DFT results

[PET-OMAD-S (machine-learned potential)] In2GaAlSb4 in Cm: bulk modulus = 45 GPa
[PET-OMAD-S (machine-learned potential)] InAlGaAs2P in #8: bulk modulus = 65 GPa